| Formula | Symmetry | Theory | Remark | E_form [eV/atom] | observed |
|---|---|---|---|---|---|
| In3Al2N4As | R3m | PBEsol | - | -0.28 | - |
| AgIBr2 | C2/m, #12 | PBEsol | - | -0.35 | - |
| Sr3As2 | Immm | r²SCAN | - | -1.25 | Sr3As2 (phase not stated): formation enthalpy -147.3 kcal/mol (298 K) |
| CaTi2Ir2 | I4/mmm | MACE-MPA-0 (machine-learned potential) | - | -0.72 | - |
| Ti2RuSi2 | P4/mbm | SG4 | - | -0.89 | - |
| La3Cu4Al4 | I-43m, #217 | PET-OMat-S (machine-learned potential) | - | -0.31 | - |
| Mg2SeI2 | R-3m | r2SCAN+rVV10 | doubtful: it includes the strain energy of another functional's geometry | -1.45 | - |
| CaY6Se8 | Fm-3m, #225 | r2SCAN+SOC | - | -2.15 | - |